DFT results

1. La2Ni3Pd3Au (Cm): MACE-MPA-0 (machine-learned potential) (remark: doubtful: the cell and its end members may not have kept one structure) energy of mixing from La2Ni3Pd4 and La2Ni3Au4 in the Fmmm structure -4.905 meV/atom